Relaxed structures from a DFT study of the ligand transfer F* + Al(CH3)3 → CH3* + AlF(CH3)2, which hands CH3 to a top Sn atom (originally bonded to 6 F) on SnF4(001)

They can include metastable forms and reference structures, such as a clean host or a free molecule. Learned potentials proposed many of the starting structures, and made any amorphous part.

A slab (AlC3F120H9Sn30), relaxed in r2SCAN+rVV10 with the first 40 atoms held:
163
Lattice="12.8433 0 0 0.0001 12.8432 0 0 0 27.5" pbc="T T F"
F 6.421 -0.001 6
F 2.568 1.284 6
F 11.558 2.568 6
F 7.705 3.852 6
F 3.853 5.136 6
F 0 6.421 6
F 8.99 7.705 6
F 5.137 8.99 6
F 1.284 10.274 6
F 10.274 11.558 6
Sn 6.421 -0.001 7.871
F 4.495 0.642 7.851
F 10.916 0.641 7.852
Sn 2.568 1.284 7.872
F 0.641 1.926 7.852
F 7.064 1.926 7.851
Sn 11.558 2.568 7.872
F 3.21 3.21 7.852
F 9.632 3.211 7.852
Sn 7.705 3.852 7.871
F 5.779 4.495 7.852
F 12.201 4.494 7.852
Sn 3.852 5.137 7.871
F 1.926 5.779 7.852
F 8.348 5.779 7.852
Sn -0.001 6.421 7.871
F 4.495 7.063 7.851
F 10.916 7.063 7.852
Sn 8.99 7.705 7.872
F 0.642 8.347 7.852
F 7.063 8.348 7.852
Sn 5.137 8.989 7.871
F 3.21 9.632 7.852
F 9.633 9.632 7.852
Sn 1.284 10.274 7.872
F 5.779 10.916 7.852
F 12.201 10.916 7.852
Sn 10.274 11.558 7.872
F 1.927 12.2 7.852
F 8.348 12.2 7.852
F -0.001 0.005 9.8
F 6.421 0 9.761
F 2.572 1.283 9.762
F 8.977 1.28 9.837
F 5.138 2.549 9.83
F 11.556 2.569 9.761
F 1.286 3.847 9.805
F 7.703 3.849 9.761
F 3.853 5.132 9.761
F 10.27 5.137 9.811
F 0 6.419 9.761
F 6.425 6.423 9.808
F 2.572 7.703 9.792
F 8.988 7.71 9.761
F 5.139 8.993 9.761
F 11.555 8.987 9.797
F 1.288 10.275 9.761
F 7.693 10.289 9.837
F 3.874 11.568 9.84
F 10.27 11.559 9.761
Sn 12.841 0 11.69
F 10.916 0.641 11.698
Sn 8.989 1.284 11.728
F 0.63 1.929 11.699
F 7.058 1.908 11.743
Sn 5.138 2.568 11.719
F 3.204 3.199 11.708
F 9.632 3.213 11.706
Sn 1.282 3.851 11.695
F 5.786 4.494 11.691
F 12.2 4.497 11.692
Sn 10.274 5.138 11.701
F 1.924 5.779 11.686
F 8.351 5.786 11.701
Sn 6.421 6.421 11.698
F 4.493 7.06 11.688
F 10.918 7.064 11.695
Sn 2.569 7.703 11.682
F 0.641 8.343 11.676
F 7.061 8.348 11.704
Sn 11.559 8.99 11.686
F 3.22 9.626 11.687
F 9.637 9.635 11.697
Sn 7.706 10.275 11.726
F 12.199 10.916 11.676
Sn 3.851 11.558 11.73
F 1.927 12.21 11.685
F 8.341 12.203 11.747
F 4.51 0.634 11.764
F 5.782 10.934 11.765
F 2.503 1.251 13.643
F 9.031 1.294 13.616
F 5.131 2.611 13.605
F 1.272 3.871 13.584
F 7.724 3.871 13.638
F 10.29 5.143 13.592
F 3.855 5.166 13.613
F 6.426 6.419 13.588
F 12.839 6.434 13.638
F 2.545 7.71 13.572
F 9.018 7.708 13.639
F 5.114 8.949 13.632
F 11.582 8.993 13.578
F 7.739 10.236 13.613
F 1.286 10.289 13.554
F 3.79 11.525 13.622
F 12.826 12.825 13.58
F 11.57 2.584 13.654
F 10.322 11.542 13.655
F 6.455 12.834 13.853
Sn 1.315 10.282 15.44
F 4.457 0.69 15.498
Sn 2.561 1.281 15.534
Sn 11.562 2.58 15.543
F 3.181 3.224 15.468
Sn 7.71 3.863 15.529
Sn 3.851 5.124 15.502
F 1.933 5.804 15.54
F 8.375 5.783 15.549
Sn 0.01 6.435 15.525
Sn 8.999 7.71 15.528
F 7.065 8.309 15.545
F 0.643 8.384 15.54
Sn 5.14 8.968 15.523
F 3.17 9.54 15.524
F 5.809 10.838 15.533
Sn 10.305 11.557 15.544
F 10.97 0.634 15.572
F 0.641 1.95 15.577
F 7.082 1.97 15.606
F 9.643 3.226 15.569
F 5.786 4.519 15.55
F 12.21 4.511 15.588
F 4.486 7.047 15.56
F 10.93 7.073 15.569
F 9.664 9.628 15.576
F 12.238 10.859 15.589
F 1.752 12.236 15.569
F 8.414 12.186 15.635
Sn 6.402 12.826 15.747
F 2.603 1.444 17.401
F 11.543 2.569 17.417
F 7.714 3.903 17.409
F 3.835 5.087 17.377
F 0.04 6.486 17.398
F 8.99 7.717 17.403
F 5.152 8.932 17.4
F 1.321 10.189 17.386
F 10.377 11.544 17.423
F 3.549 11.561 17.436
C 6.388 12.839 17.842
H 5.606 0.687 18.149
H 7.371 0.319 18.178
H 6.154 11.827 18.164
H 0.614 0.051 18.517
Al 2.465 11.092 18.684
H 3.429 8.766 19.237
C 1.221 12.45 19.311
H 1.722 0.439 19.812
C 3.127 9.649 19.803
H 0.526 12.013 20.035
H 4.003 9.962 20.379
H 2.37 9.337 20.528

A slab (AlC3F120H9Sn30), relaxed in r2SCAN+rVV10 with the first 40 atoms held:
163
Lattice="12.8433 0 0 0.0001 12.8432 0 0 0 27.5" pbc="T T F"
F 6.421 -0.001 6
F 2.568 1.284 6
F 11.558 2.568 6
F 7.705 3.852 6
F 3.853 5.136 6
F 0 6.421 6
F 8.99 7.705 6
F 5.137 8.99 6
F 1.284 10.274 6
F 10.274 11.558 6
Sn 6.421 -0.001 7.871
F 4.495 0.642 7.851
F 10.916 0.641 7.852
Sn 2.568 1.284 7.872
F 0.641 1.926 7.852
F 7.064 1.926 7.851
Sn 11.558 2.568 7.872
F 3.21 3.21 7.852
F 9.632 3.211 7.852
Sn 7.705 3.852 7.871
F 5.779 4.495 7.852
F 12.201 4.494 7.852
Sn 3.852 5.137 7.871
F 1.926 5.779 7.852
F 8.348 5.779 7.852
Sn -0.001 6.421 7.871
F 4.495 7.063 7.851
F 10.916 7.063 7.852
Sn 8.99 7.705 7.872
F 0.642 8.347 7.852
F 7.063 8.348 7.852
Sn 5.137 8.989 7.871
F 3.21 9.632 7.852
F 9.633 9.632 7.852
Sn 1.284 10.274 7.872
F 5.779 10.916 7.852
F 12.201 10.916 7.852
Sn 10.274 11.558 7.872
F 1.927 12.2 7.852
F 8.348 12.2 7.852
F 6.423 -0.001 9.761
F 12.839 -0.001 9.791
F 2.571 1.283 9.761
F 8.969 1.28 9.831
F 5.151 2.561 9.848
F 11.553 2.569 9.761
F 1.282 3.856 9.798
F 7.705 3.85 9.761
F 3.853 5.135 9.761
F 10.272 5.14 9.813
F 0.001 6.421 9.761
F 6.417 6.412 9.817
F 2.572 7.7 9.808
F 8.987 7.707 9.761
F 5.139 8.989 9.762
F 11.556 8.988 9.808
F 1.287 10.272 9.761
F 7.701 10.287 9.827
F 3.867 11.559 9.819
F 10.27 11.56 9.762
F 4.515 0.631 11.727
F 10.917 0.642 11.687
Sn 8.988 1.286 11.72
F 0.632 1.928 11.678
Sn 5.133 2.565 11.738
F 3.209 3.217 11.689
F 9.626 3.215 11.701
Sn 1.282 3.852 11.688
F 5.785 4.489 11.726
F 12.202 4.501 11.694
Sn 10.273 5.138 11.703
F 1.926 5.777 11.703
F 8.35 5.783 11.704
Sn 6.421 6.418 11.707
F 4.489 7.045 11.709
F 10.919 7.064 11.701
Sn 2.568 7.703 11.697
F 0.642 8.345 11.693
F 7.062 8.345 11.696
Sn 11.559 8.99 11.698
F 3.212 9.627 11.693
F 9.635 9.633 11.699
Sn 7.705 10.273 11.716
F 5.784 10.933 11.738
F 12.214 10.912 11.684
Sn 3.852 11.556 11.708
F 1.924 12.2 11.679
F 8.328 12.208 11.748
Sn 12.841 12.842 11.681
F 7.057 1.917 11.765
F 0.014 0.009 13.572
F 2.572 1.305 13.56
F 9.035 1.3 13.607
F 5.088 2.579 13.631
F 11.564 2.58 13.627
F 1.273 3.845 13.578
F 10.29 5.139 13.594
F 6.425 6.427 13.596
F 2.557 7.707 13.588
F 9.006 7.695 13.641
F 5.136 8.978 13.62
F 11.571 8.985 13.589
F 7.725 10.244 13.603
F 1.267 10.271 13.636
F 3.798 11.545 13.596
F 10.348 11.546 13.603
F 7.721 3.89 13.667
F 3.841 5.09 13.665
F 0.008 6.432 13.654
F 6.354 0.027 13.857
Sn 2.561 1.289 15.448
F 10.964 0.639 15.545
F 0.654 1.925 15.516
Sn 11.561 2.576 15.515
Sn 0.012 6.424 15.542
F 4.48 7.057 15.5
Sn 9.003 7.716 15.53
Sn 5.14 8.971 15.512
F 3.212 9.636 15.54
F 9.659 9.634 15.537
Sn 1.294 10.278 15.523
Sn 10.29 11.564 15.494
F 1.86 12.241 15.528
F 8.404 12.202 15.474
F 4.366 0.512 15.62
F 7.097 1.977 15.568
F 3.087 3.224 15.587
F 9.651 3.229 15.58
Sn 7.712 3.872 15.559
F 5.79 4.525 15.573
F 12.219 4.494 15.559
Sn 3.861 5.123 15.553
F 1.933 5.778 15.566
F 8.37 5.793 15.582
F 10.928 7.064 15.571
F 7.067 8.321 15.559
F 0.65 8.356 15.591
F 5.788 10.856 15.591
F 12.208 10.902 15.585
Sn 6.423 0.012 15.75
F 2.378 1.22 17.392
F 11.613 2.548 17.389
F 7.753 3.887 17.436
F 3.879 5.235 17.418
F 0.01 6.41 17.415
F 9.005 7.754 17.405
F 5.108 8.928 17.392
F 1.342 10.332 17.397
F 10.242 11.579 17.376
F 4.69 2.359 17.614
C 6.596 12.768 17.834
H 7.471 12.155 18.044
H 6.71 0.947 18.186
H 5.688 12.321 18.228
H 1.803 4.008 18.48
Al 3.464 2.044 18.77
C 2.317 3.515 19.31
H 3.785 12.403 19.429
H 2.867 4.301 19.834
C 3.859 0.529 19.936
H 1.542 3.154 19.993
H 4.853 0.577 20.391
H 3.141 0.493 20.76
